Q: What does LAK on r2SCAN geometries give for a Zn atom (bonded to 3 O; 3.68 Å from the defect) at an O vacancy holding two H (charge 0; as two H on metals; the missing O was bonded to 2 In, 1 Ga and 1 Zn; nearest metals Zn at 2.0 Å, Ga at 2.4 Å, In at 2.5 Å, In at 2.5 Å and Ga at 3.3 Å) in low-density non-crystalline InGaZnO4 (mass density 4.75 g/cm³) (remark: such values missed their lab check; a learned potential made the glass)?
A: The ⁶⁷Zn NMR quadrupolar coupling parameter C_Q is -48.7 MHz.